DFT results

According to DFT (LDA), wurtzite GaN with Sr on 25% of the cation sites and Hf on 25% of the cation sites (stress-free, one quasi-random Ga24Sr12Hf12N48 cell) (remark: not checked against measurements) has a longitudinal bulk acoustic wave velocity along the c axis, open circuit of 5.07 km/s.
According to r2SCAN+rVV10, TiO2:Ge (rutile, 1 Ge_Ti in 8 f.u.) (P1 phase, epitaxially strained in the (101) plane to match MoO2, axes of the ideal rutile parent cell) (remark: not checked against measurements) has a unit cell parameter a of 4.630 angstrom, a b of 4.848 angstrom, a lattice constant c of 2.912 angstrom, a V_cell/Z of 32.65 Å^3 and a maximum angular distortion of the unit cell from 90° of 2.8 deg.
At the r2SCAN+rVV10 level, the reaction Ge2H6(g) → GeH3* + GeH3* (dissociative adsorption) at the two atoms of one dimer (bare Si and bare Si) on otherwise Cl-covered Si(001)-2×1 (2.36 nm² cell) shows a newly formed Ge-Si bond length in the product (shorter of two) of 2.39 angstrom and a R_Ge–Si (product, longer of two bonds formed) of 2.39 angstrom.
At the r2SCAN+rVV10//rev-vdW-DF2 level, the reaction MoBr4(g) + N2H4(g) → Mo(s) + N2(g) + 4 HBr(g) (remark: this method missed its lab check, putting depositions too far uphill) shows a reaction energy (electronic) of 1.16 eV, a free energy change of the reaction at 200 °C, 1 bar of each gas of -1.15 eV, a free energy change of the reaction at 300 °C, 1 bar of each gas of -1.53 eV and a free energy change of the reaction at 400 °C, 1 bar of each gas of -1.90 eV.